Computed values

Calculations on AgCrSe<sub>2</sub> (space group P6<sub>3</sub>/mmc, no. 194) with r2SCAN yield an average chromium spin moment with its induced spin polarisation included of 3 μ_B.